Within r²SCAN, a neutral Bi vacancy in monoclinic BaBiO3 (C2/m) (Bi-rich) is found to have a defect formation energy of 3.8 eV. orthorhombic PbTa2B2 (Pmmn) was studied in r²SCAN, where its magnetization M equals 0.0 μB/atom. Within DD-r²SCANH with spin-orbit coupling, orthorhombic NbCuRb2Te4 (Fddd) is found to have a DD-r²SCANH Eg(min. direct) − Eg(fundamental) of 0.36 eV. Zr9Be8PbSi8Bi (P2/m) was studied in r²SCAN, where its E_f equals -0.7 eV per atom. The (0001) surface of Hf2Ga2N (P63/mmc) was studied in r²SCAN, where its vacuum work function equals 4.4 eV. cubic SnGaPd (F-43m) was studied in r²SCAN, where its ρ equals 8.19 g/cm³, its E_compound − E_competing phases equals 48 meV atom⁻¹, its cohesion energy equals 3.79 eV per atom and its D(EF) equals 0.33 per eV per atom. Within r²SCAN, a rhombohedral Hg7MoAs7P6(0001) slab (R3) is found to have a surface formation energy of 0.1 J/m2. Within HSE, cubic silver oxide (Pn-3m) is found to have a computed direct band gap of 1.14 eV and a computed band gap including spin-orbit coupling of 0.99 eV. Experiment gives it a band gap of 1.2 eV and a band gap of 1.4 eV. orthorhombic SnHfO4 (Pmmm) was studied in r²SCAN, where its ρ equals 8.10 g/cm³, its E_compound − E_competing phases equals 22 meV atom⁻¹ and its cohesion energy equals 6.31 eV per atom. The neutral point defect Va_O in alpha-sodium aluminate was studied in r²SCAN, where its change in net spin moment caused by a single vacancy equals 0.00 μ_B. Within r²SCAN, tetragonal RuLaGe (I4/mmm) is found to have an elastic shear modulus of 39 GPa and a Young modulus of 99 GPa. orthorhombic AlZn2AgTe4 (Pmn21) was studied in r²SCAN, where its ρ equals 5.43 g/cm³, its E_compound − E_competing phases equals 8 meV atom⁻¹ and its cohesion energy equals 2.81 eV per atom. ε-indium sulfide was studied in r²SCAN+rVV10, where its ⟨γ⟩_Wulff equals 0.55 J/m2, its proportion of the equilibrium particle surface occupied by the dominant facet type equals 34 %, its flatness of the Wulff construction equals 1.58, its elongation of the Wulff shape equals 1, its sphericity of the equilibrium crystal shape equals 0.90 and its energy of formation for a particle 5 nanometres in size equals -0.665 eV per atom. Within HSE, orthorhombic ZrSr3F10 (Cmcm) is found to have a computed VBM–CBM gap of 8.2 eV. Ti6C2N (P42/mnm) was studied in r²SCAN, where its mean atomic volume equals 13 A^3/atom. Within HSE, rhombohedral WLaBaLiO6 (R3) is found to have a computed VBM–CBM gap of 4.6 eV.